- P63/mmc Li3P(0001) on R-3c TeO3(01-12): r2SCAN+rVV10 ideal work of separation (W_sep) 3.63 J/m^2, shortest interatomic distance across the interface 1.66 Å, dipole potential step across the interface -4.80 eV
- Pnma Ca2Si(001) deposited on Fm-3m MnS(100): r2SCAN+rVV10 ideal work of separation (W_sep) 1.06 J/m^2, shortest interatomic distance across the interface 2.45 Å, dipole potential step across the interface -0.72 eV